formula; space group; system; functional; remark; substitutional energy [eV]
YTl2InBr6; R3, no. 146; Hg_{In}, sublattice concentration 1/4; DFT (LDA); doubtful: it includes the strain energy of another functional's geometry; 1.28